Computed values

Ru₃CoSi₄ (Pm, No. 6), uniaxial ε_[100] = +1.5%, ε⊥ = 0 by PBE → average DOS within approximately ±0.2 eV of the Fermi level 0.616 states/eV per atom, near-EF spin polarization -3.78 %, largest on-site spin moment 0.505 μB, total energy per atom referenced to zero strain 3.299 meV atom⁻¹, uniaxial stress σ (positive in tension) 5.476 GPa